{"compound": "As1 Ca1 Rb1", "space_group": "P4/nmm", "method": "r2SCAN+rVV10", "theoretical band gap [eV]": 1.87}
{"compound": "CsLaS2", "space_group": "R-3m", "method": "hybrid DFT (HSE06)", "theoretical band gap [eV]": 3.32}